First-principles data

GGA-PBEsol run on MgHgSn2P4 (I-4), -0.8% uniaxial strain along [001] finished: strain energy = 0.236 meV/atom, uniaxial normal stress (compression negative) = -0.376 GPa
GGA-PBEsol run on Zn₅S₂SeTe₂ (No. 8), (001) biaxial strain, ε = +2% finished: strain energy = 5.361 meV/atom, mean in-plane stress σ∥ (positive = tensile) = 1.831 GPa
GGA-PBEsol run on ZnPbF₆ (No. 148), uniaxial [1-100] strain of +1% finished: strain energy = 0.113 meV/atom, uniaxial normal stress (compression negative) = 0.250 GPa
r²SCAN+D3(BJ) run on ZrSSe (No. 11), (100) biaxial strain, ε = +0.75% finished: strain energy = 1.261 meV/atom, mean in-plane stress σ∥ (positive = tensile) = 1.096 GPa
r²SCAN run on Cd3ZnTe3S (Pmm2), -2% uniaxial strain along [001] finished: strain energy = 1.009 meV/atom, uniaxial normal stress (compression negative) = -0.510 GPa
GFN1-xTB (tight binding) run on ordered Ga₀.₇₅Al₀.₂₅P (No. 160), uniaxial [0001] strain of -2.4% finished: strain energy = 4.930 meV/atom, uniaxial normal stress (compression negative) = -2.982 GPa
PET-OMat-S (machine-learned potential) run on Heusler NbCo2Al (Fm-3m), +3% shear strain between [001] and [110] finished: strain energy = 4.013 meV/atom, shearing stress = 3.220 GPa
r²SCAN+rVV10 run on AuAlS₂ (No. 13), uniaxial [001] strain of +2.25% finished: strain energy = 3.563 meV/atom, uniaxial normal stress (compression negative) = 2.692 GPa
vdW-DF-cx run on Sr₂OIBr (No. 46), (100) biaxial strain, ε = -0.75% finished: strain energy = 0.647 meV/atom, mean in-plane stress σ∥ (positive = tensile) = -0.492 GPa
TPSS run on ordered Si₀.₅Ge₀.₅ (No. 164), (0001) biaxial strain, ε = -1.5% finished: strain energy = 13.10 meV/atom, mean in-plane stress σ∥ (positive = tensile) = -3.348 GPa
r²SCAN+rVV10 run on InGeCrF6 (P3), -0.75% uniaxial strain along [11-20] (remark: doubtful) finished: strain energy = 0.154 meV/atom, uniaxial normal stress (compression negative) = -0.424 GPa
SevenNet-0 (machine-learned potential) run on PbCd₂ZnSe₄ (No. 6), (001) biaxial strain, ε = -1.2% finished: strain energy = 1.414 meV/atom, mean in-plane stress σ∥ (positive = tensile) = -0.628 GPa
PET-MAD-S 1.6 (machine-learned potential) run on Ge2Si (I41/amd), +2% biaxial strain in the (110) plane finished: strain energy = 6.468 meV/atom, mean in-plane stress σ∥ (positive = tensile) = 2.303 GPa
N12 run on ordered In₀.₅Al₀.₅Sb (No. 156), (0001) biaxial strain, ε = -2.25% finished: strain energy = 11.11 meV/atom, mean in-plane stress σ∥ (positive = tensile) = -2.562 GPa
optB88-vdW run on Ca₂Cd₃Se₄Te (No. 8), +2.25% strain along [100], no Poisson relaxation finished: strain energy = 3.572 meV/atom, uniaxial normal stress (compression negative) = 1.864 GPa
r²SCAN run on InCdGaF₆ (No. 149), (0001) biaxial strain, ε = +2.4% finished: strain energy = 5.334 meV/atom, mean in-plane stress σ∥ (positive = tensile) = 2.133 GPa
GGA-PBEsol run on Ba₃NiO₄ (No. 167), +2.4% strain along [11-20], no Poisson relaxation (remark: doubtful: two programs disagree under PBEsol) finished: strain energy = 4.408 meV/atom
TM run on MgYAuGa (No. 216), uniaxial [110] strain of +2% (remark: doubtful: the cell may not be fully relaxed) finished: strain energy = 2.728 meV/atom, uniaxial normal stress (compression negative) = 2.150 GPa
r²SCAN run on c-boron nitride, applied [110]–[001] shear of +3% finished: strain energy = 7.713 meV/atom, shearing stress = 13.97 GPa
r²SCAN run on HfMoSi2C4 (P3m1), +1% biaxial strain in the (0001) plane finished: strain energy = 3.112 meV/atom, mean in-plane stress σ∥ (positive = tensile) = 3.922 GPa
r²SCAN run on AlSb (aluminum antimonide), (111) biaxial strain, ε = +1% finished: strain energy = 2.268 meV/atom, mean in-plane stress σ∥ (positive = tensile) = 1.206 GPa
PET-OMAD-S (machine-learned potential) run on NaCl-type indium monoselenide, (001) biaxial strain, ε = +1.5% finished: strain energy = 3.064 meV/atom, mean in-plane stress σ∥ (positive = tensile) = 1.274 GPa
LDA run on Bi₂Sb₂S₃Te₃ (No. 166), applied [1-100]–[0001] shear of +2.25% finished: strain energy = 1.578 meV/atom, shearing stress = 0.823 GPa
GGA-PBEsol run on CaSbO₂Cl (No. 11), (001) biaxial strain, ε = -1% finished: strain energy = 1.052 meV/atom, mean in-plane stress σ∥ (positive = tensile) = -0.908 GPa